DFT results

With r2SCAN+rVV10, we obtain for NbNi2Sn in Fm-3m a near-Fermi-level density of states (DOS, window half-width ≈ 0.4 eV) of 0.608 states/eV per atom.
With LDA, we obtain for In2AlSb3 in Cmc21 a near-Fermi-level density of states (DOS, window half-width ≈ 0.4 eV) of 0.354 states/eV per atom.
Calculations on V2MoRu in P4/mmm with GAM yield a near-Fermi-level density of states (DOS, window half-width ≈ 0.4 eV) of 0.660 states/eV per atom.
With HISS, we obtain for Sn substituting for Sb (5-fold site) in Sr2Rh4BiSb3 in C222 (1 in 9) a near-Fermi-level density of states (DOS, window half-width ≈ 0.4 eV) of 0.401 states/eV per atom.
With OFR2, we obtain for substitutional palladium on the platinum site (Pd_Pt) in Mg4IrPtAl2 in P-6m2 (1 of 4 replaced) a near-Fermi-level density of states (DOS, window half-width ≈ 0.4 eV) of 0.458 states/eV per atom.
With AM05, we obtain for a neutral gold antisite on the lanthanum site (Au_La) (7-fold site) in La4Au2Ag3 in P-3m1 (36-site supercell) a near-Fermi-level density of states (DOS, window half-width ≈ 0.4 eV) of 0.747 states/eV per atom.
Calculations on substitutional arsenic on the phosphorus site (As_P) (next to 4 Sc, 4 Ti and 1 Zr) in ScZrTi2P2 in I4mm (1 of 10 replaced) with HSE06 yield a near-Fermi-level density of states (DOS, window half-width ≈ 0.4 eV) of 0.519 states/eV per atom.
With LDA, we obtain for Zr5Sb3Se in P63/mcm a near-Fermi-level density of states (DOS, window half-width ≈ 0.4 eV) of 0.608 states/eV per atom.